| Compound | Space group | Method | Average volume per atom [Å³ per atom] |
|---|---|---|---|
| TaCo₄Cu | F-43m | PET-OMat-S (machine-learned potential) | 12.0 |
| Re₂AlGaSi₂ | P2₁/m | DFT (PBEsol) | 13.5 |